Computed values

Ni3Cd4 in R-3m | mBEEF | theoretical band gap: 0.00 eV
tetragonal AgAl$_{3}$Ba$_{2}$In$_{4}$ in No. 115 | HSEsol (remark: doubtful) | density of states within about 0.2 eV of the Fermi level: 0.271 states/eV per atom